Calculated properties

Within DFT-r2SCAN, the neutral N vacancy (site 2 of 3) in Ti3CrCN3 in R3m (32 atoms per supercell, pure elements as reference) (remark: doubtful: it includes the strain energy of another functional's geometry) is found to have an E_form of 2.51 eV.
Within DFT (LDA), a neutral Zr vacancy in ZrTiSi in P31m (27-atom cell, from the pure elements) (remark: doubtful: it includes the strain energy of another functional's geometry) is found to have an E_form of 4.83 eV.
Within DFT-HSE06, the neutral Ti vacancy in TiTaCr4 in F-43m (24 atoms per supercell, pure elements as reference) (remark: doubtful: it includes the strain energy of another functional's geometry) is found to have an E_form of 5.82 eV.
Within TM, the neutral Al vacancy (site 4 of 6) in Ga4Al6P5Sb5 in P1 (40 atoms per supercell, pure elements as reference) (remark: doubtful: it includes the strain energy of another functional's geometry) is found to have an E_form of 2.04 eV.
Within r²SCAN+SOC, the neutral Au vacancy in PtPd9Au2 in P4/mmm (24 atoms per supercell, pure elements as reference) (remark: doubtful: it includes the strain energy of another functional's geometry) is found to have an E_form of 1.67 eV.
A neutral N interstitial in TaVN in P3m1 (27-atom cell, from the pure elements) was studied in DFT (LDA) (remark: doubtful: it includes the strain energy of another functional's geometry), where its E_form equals -1.90 eV.
A neutral Ti-on-Al antisite in Ti3Mo3Al2 in R32 (32-atom cell, from the pure elements) was studied in SevenNet-0 (machine-learned potential), where its E_form equals 0.46 eV.
Within DFT-HSE06, the neutral Sr vacancy in Sr2Au4AgSn3 in P-4m2 (30 atoms per supercell, pure elements as reference) (remark: doubtful: it includes the strain energy of another functional's geometry) is found to have an E_form of 3.35 eV.
A neutral In interstitial in HfZr6In in P-6m2 (24-atom cell, from the pure elements) was studied in DFT-r2SCAN, where its E_form equals 2.22 eV.
Within DFT-PBEsol, the neutral Nb vacancy (site 2 of 2) in TiNb in I4/mmm (32-atom supercell, Ti-rich conditions) is found to have an E_form of 2.23 eV.
The neutral Cs vacancy in Cs4O5At in I4 (30 atoms per supercell, pure elements as reference) was studied in DFT-PBEsol, where its E_form equals 2.69 eV.
Within DFT-PBEsol, the neutral Te vacancy (site 1 of 2) in ordered Hg0.5Zn0.5Te in Pna21 (32 atoms per supercell, pure elements as reference) is found to have an E_form of 1.81 eV.
Within DFT-HSE06, a neutral Te vacancy (site 1 of 2) in Y6SbTe3S2 in C2/m (36-atom cell, from the pure elements) (remark: doubtful: it includes the strain energy of another functional's geometry) is found to have an E_form of 3.85 eV.
Within MACE-MPA-0 (machine-learned potential), the neutral Cs vacancy in cubic cesium cadmium chloride (40 atoms per supercell, pure elements as reference) is found to have an E_form of 4.79 eV.
The neutral Ag vacancy (site 1 of 4) in Ag5Al3 in Cm (32-atom supercell, Ag-rich conditions) was studied in DFT-HSE06 (remark: doubtful: it includes the strain energy of another functional's geometry), where its E_form equals 0.61 eV.
Within DFT-PBEsol, a neutral Nb vacancy (site 1 of 3) in Ta2Nb5 in I4/mmm (35-atom cell, Nb-rich) is found to have an E_form of 3.04 eV.
The neutral Bi vacancy (site 4 of 4) in CdGa4Bi4S in Cm (30 atoms per supercell, pure elements as reference) was studied in SOGGA (remark: doubtful: it includes the strain energy of another functional's geometry), where its E_form equals 2.06 eV.
A neutral Al interstitial in In2Al in Fddd (36-atom supercell, In-rich conditions) was studied in DFT-HSE06 (remark: doubtful: it includes the strain energy of another functional's geometry), where its E_form equals 0.18 eV.
Within DFT-r2SCAN, the neutral Cu vacancy in CuTiZrS4 in Imma (28 atoms per supercell, pure elements as reference) is found to have an E_form of 0.25 eV.
Within r²SCAN+D3(BJ), a neutral P vacancy (next to 1 Au, 1 P and 2 Pd) in Pd3AuP8 in R-3 (24-atom cell, from the pure elements) is found to have an E_form of 1.68 eV.
The neutral Cs vacancy in Cs2N3Br in P4/mbm (24 atoms per supercell, pure elements as reference) was studied in DFT-HSE06, where its E_form equals 4.38 eV.
The neutral Cu vacancy (site 2 of 3) in RuCu3Al4 in P4/mmm (32 atoms per supercell, pure elements as reference) was studied in DFT-HSE06 (remark: doubtful: it includes the strain energy of another functional's geometry), where its E_form equals 0.30 eV.
Within DFT-HSE06, a neutral Cd antisite on the Zr site in ZrCd3 in Pm-3m (32-atom supercell, Cd-rich conditions) (remark: doubtful: it includes the strain energy of another functional's geometry) is found to have an E_form of 0.27 eV.
A neutral Y antisite on the Sc site (site 2 of 2) in Y2Sc4InN7 in C2/m (42 atoms per supercell, pure elements as reference) was studied in DFT-HSE06 (remark: doubtful: it includes the strain energy of another functional's geometry), where its E_form equals 0.56 eV.
Within DFT-PBEsol, the neutral O vacancy (next to 2 Hf and 1 Ti) in Hf2TiGeO8 in P2/m (24 atoms per supercell, pure elements as reference) is found to have an E_form of 6.37 eV.
A neutral Ge interstitial in Sr2Cu4GeP3 in P-4m2 (40 atoms per supercell, pure elements as reference) was studied in DFT-r2SCAN, where its E_form equals 3.46 eV.
The neutral Sn vacancy (next to 3 Ge and 1 Si) in ordered Sn0.3125Ge0.375Si0.3125 in P3m1 (64 atoms per supercell, pure elements as reference) was studied in DFT-HSE06 (remark: doubtful: it includes the strain energy of another functional's geometry), where its E_form equals 2.69 eV.
Within optB88-vdW, the neutral Pd vacancy in LaIrPdGa2 in P4/nmm (30 atoms per supercell, pure elements as reference) (remark: doubtful: it includes the strain energy of another functional's geometry) is found to have an E_form of 1.03 eV.
A neutral Al antisite on the Ni site in NiAl5 in I4/mcm (48-atom supercell, Ni-rich conditions) was studied in TM (remark: doubtful), where its E_form equals 2.99 eV.
Within DFT-PBEsol, the neutral Sr vacancy in SrCu2Se2 in P-3m1 (45 atoms per supercell, pure elements as reference) is found to have an E_form of 3.69 eV.
The neutral Y vacancy (3-fold site) in Y3N2 in R-3m (35-atom supercell, N-rich conditions) was studied in r²SCAN+SOC, where its E_form equals -0.05 eV.
The neutral Pd vacancy (next to 8 Au, 2 Mg and 2 Pd) in Mg2Pd5Au5 in C2/m (36 atoms per supercell, pure elements as reference) was studied in DFT-r2SCAN, where its E_form equals 1.12 eV.